Calculated properties

CoPt₃Al₂ in Cm by PBEsol → density 14.01 g/cm3, mean nearest-neighbour (NN) spacing 2.526 Å, cell parameter a 11.18 Å, b-axis lattice constant 2.788 Å, c 5.431 Å, ∠(a, c) of the conventional cell 102.0 °
Mg₂SnSiN₄ in Pm, (2,2) superlattice by HSE06 → density 4.275 g/cm3, mean nearest-neighbour (NN) spacing 1.903 Å, cell parameter a 5.777 Å, b-axis lattice constant 3.193 Å, c 10.73 Å, ∠(a, c) of the conventional cell 99.17 °
Sc₃BiSeS in Pmmn, (2,2) superlattice by r2SCAN → density 5.772 g/cm3, mean nearest-neighbour (NN) spacing 2.655 Å, cell parameter a 5.628 Å, b-axis lattice constant 11.81 Å, c 7.875 Å, S–neighbour distance averaged over the 6 closest atoms 2.680 Å
Nb₂Ta₂Co₆AgIr in R3m, (2,2) superlattice by r2SCAN → density 11.91 g/cm3, mean nearest-neighbour (NN) spacing 2.546 Å, cell parameter a 4.772 Å, c 50.98 Å, Ir–neighbour distance averaged over the 6 closest atoms 2.517 Å, Ag–neighbour distance averaged over the 6 closest atoms 2.547 Å